* Br₅Fr₂Na₃ in C2/m, neutral oxygen interstitial defect, 30-site supercell: HSE06 (remark: doubtful) computed largest spacing between adjacent energy levels near the Fermi level 2.690 eV